HSE06 (relaxed in HSE06) predicts that N-doped amorphous In-Ga-O (one N_O, In:Ga = 1:5) (at an O site originally bonded to Ga at 1.84 Å, Ga at 1.90 Å, Ga at 1.98 Å) (remark: a learned potential made the glass; not checked against measurements, and a related check on crystals missed; one site in one model; includes a lasting rearrangement of the glass) has a reaction energy ΔE for V_O (charge +2) + ½N2 → filled site (charge -1) with E_F at the conduction band minimum (negative if favourable) of 0.01 eV.